Compound & Symmetry & System & Method & (V − V0)/V0 [%] \\
\hline
N & Immm, orthorhombic & under 6 GPa pressure & r2SCAN+D3(BJ) & -32.00 \\
AlB2As3 & I-4m2, tetragonal & under 5 GPa pressure & r²SCAN & -4.061 \\
IrIn6 & P4/mmm, tetragonal & under 1 GPa pressure & r²SCAN & -1.634 \\
B6P & R-3m, rhombohedral & under 15 GPa pressure & PBEsol & -6.294 \\
CsCu2BiCl6 & R-3, rhombohedral & under 0.5 GPa pressure & r²SCAN & -2.858 \\
MgCN2 & R-3m & at 16 GPa & r²SCAN & -11.71 \\
Sc2InN3 & I4/mmm & at 10 GPa & r²SCAN & -4.404 \\
InAlP2 & P3m1, trigonal & under 1 GPa pressure & r²SCAN & -1.230 \\